Computed values

| compound | case | theory | remark | result |
|---|---|---|---|---|
| H_i near the Si$_{3}$N$_{4}$/Al$_{0.25}$Ga$_{0.75}$N interface, both polar faces of Al$_{0.25}$Ga$_{0.75}$N | 0.1 Å into the amorphous Si3N4 from interface 2, the N face, (000-1), of Al0.25Ga0.75N against Si3N4, bonded to 1 N at charge +1, bonded to 1 Si at charge -1 | TASK | one site in one model; one charge is only metastable; the H stays a proton, with its electrons on the stack's own atoms; the same calculation in HSE06 missed its lab check | energy of the +1/0 transition level relative to the valence-band edge of Al$_{0.25}$Ga$_{0.75}$N 5.20 eV |
| Ga_Al near the Al$_{2}$O$_{3}$/Al$_{0.25}$Ga$_{0.75}$N(0001) interface | 1.7 Å into the amorphous Al2O3 from interface 1, the Ga face, (0001), of Al0.25Ga0.75N against Al2O3, at a site bonded to 5 O | HSE06 hybrid DFT | one site in one model; one charge is only metastable; the glass itself may hold the carrier; this method missed its lab check | energy of the 0/-2 transition level relative to the valence-band edge of Al$_{0.25}$Ga$_{0.75}$N 4.18 eV; distance below the Al$_{0.25}$Ga$_{0.75}$N CBM of the Fermi level at which charge states 0 and -2 have equal formation energy -0.46 eV; ε(0/-2) − E$_{VBM}$, a-Al$_{2}$O$_{3}$ 4.54 eV; E$_{c}$ − E(0/-2), amorphous Al$_{2}$O$_{3}$ 0.90 eV |